Computed values

According to DFT-PBEsol, CsCl-type CoHf (remark: not the ground state; doubtful) has a near-Fermi-level density of states (DOS, window half-width ≈ 0.2 eV) of 1.002 states/eV per atom and a largest single-site spin moment (m_max) of 0.718 μB.

At the DFT-PBE level, Sn4GeSeTe4 (space group R3m) (at 4.5 GPa) shows a volume of 28 Å3/atom.